DFT results

| Formula | Space group | Method | Remark | Total magnetic moment per atom [μ_B/atom] |
|---|---|---|---|---|
| NiRe2O8 | P-3m1 | r2SCAN+U | the magnetic order is undecided | 0.2 |